Calculated properties

We ran PBEsol on HSE06 geometries on a pair made of interstitial H and a Ga vacancy defect in wurtzite GaN [P6₃mc] (charge 0, spin 1, about Cs symmetry, nucleus: Ga with 4 N at 1.88 to 1.99 Å, 3.29 Å from the atom with the most spin, mean of 2 alike) and found that its nuclear quadrupole coupling constant (NQCC) of gallium-69 is -18.9 MHz and its site spin magnetisation (Voronoi-cell integration) is 0.000 electrons.